Crystal; Functional; Remark; Schottky barrier height for electrons [eV]; Schottky barrier height for holes [eV]
AlN (0001)–NbRh3 interface; r2SCAN with HSE06 band edges; this method failed its lab check; 3.25; 2.35